We ran HSE06 hybrid DFT on an O vacancy with extra SH, near the a-SiO2/a-InGaZnO4 interface (z = 0.8 Å into amorphous InGaZnO4, with z = 0 at interface 1) (remark: one site in one model; a metastable level; the passivant doesn't stay bonded at the defect; includes a wider rearrangement of the stack; this method missed its lab check) and found that its transition level above valence band of amorphous InGaZnO4 (+2/+1) is 1.08 eV.

When an O vacancy with extra SH, near the a-Al2O3/a-InGaZnO4 interface (z = 0.6 Å into amorphous Al2O3, with z = 0 at interface 1) is calculated with HSE06 hybrid DFT (remark: one site in one model; a metastable level; the passivant doesn't stay bonded at the defect; the defect moves or rebonds away from this site; includes a wider rearrangement of the stack; an unsure charge correction; its depth differs with its charge; this method missed its lab check), the transition level above valence band of amorphous InGaZnO4 (+5/+4) is 1.24 eV.

When W replacing Ga, plus added F, near the interface of an amorphous HfO2 layer on amorphous InGaZnO4 (z = 2.8 Å into amorphous InGaZnO4, with z = 0 at interface 1) is calculated with HSE06 hybrid DFT (remark: one site in one model; one charge is only metastable; the glass itself may hold the carrier; its depth differs with its charge; not checked against measurements), the transition level above valence band of amorphous InGaZnO4 (+2/+1) is 3.06 eV.